DFT results

According to PBEsol ΔSCF on HSE06 geometries, a Hf atom (bonded to 1 H at 2.00 Å and 6 O at 2.06 to 2.28 Å; bonded to the added H; 4.8 Å into the amorphous Hf0.5Zr0.5O2 from the SiO2/Hf0.5Zr0.5O2 interface nearest the channel's upper face) at interstitial H (charge -1; 4.4 Å into the amorphous Hf0.5Zr0.5O2 from the SiO2/Hf0.5Zr0.5O2 interface nearest the channel's lower face) in a stack of Hf0.5Zr0.5O2/SiO2 on Si(001) (remark: atoms' shifts narrowly missed their lab check; one small model of the interface; includes a wider rearrangement of the stack; without the defect, a final state kept from drawing electrons into an empty level; a final state kept from drawing electrons into an empty level; the frozen core made Hf's shifts 21% too large in test molecules) has a final-state contribution to the Hf 4f core-level shift relative to the same atom without the defect of -0.05 eV. According to PBEsol ΔSCF on HSE06 geometries, a Hf atom (bonded to 6 O at 2.02 to 2.24 Å; 2.1 Å from the defect's centre; 4.0 Å into the monoclinic HfO2 from the interface) at an O vacancy (charge -1; spin moment 1 μB; 2.5 Å into the monoclinic HfO2 from the interface) in a stack of monoclinic HfO2(001) on amorphous SiO2 (remark: atoms' shifts narrowly missed their lab check; one small model of the interface; includes a move of the unpaired electrons, which photoemission may not show; the frozen core made Hf's shifts 21% too large in test molecules) has a final-state contribution to the Hf 4f core-level shift relative to the same atom without the defect of -0.64 eV.